{"compound": "amorphous InGaZnO4", "system": "Ga atom (bonded to 5 O; 3.54 Å from the defect) at an O vacancy holding one H (charge -1; as H on metal; the missing O was bonded to 2 In, 1 Ga and 1 Zn; nearest metals In at 2.1 Å, Ga at 2.1 Å, Zn at 2.2 Å, In at 2.3 Å and Zn at 3.3 Å)", "method": "LAK on r2SCAN geometries", "remark": "such values missed their lab check; a learned potential made the glass; it may ionize in a larger cell; metals trap two of the electrons, and in HSE06 such forms are almost never as stable as charge +1", "⁷¹Ga QCC (C_Q) [MHz]": -14.5}